Computed values

Formula; Symmetry; Method; Remark; Energy of mixing from CaAgTeI and CaAgTeCl in the R-3m structure [meV/atom]
ordered CaAgTeI0.25Cl0.75; Cm; rev-vdW-DF2; doubtful: the cell and its end members may not have kept one structure; 14.28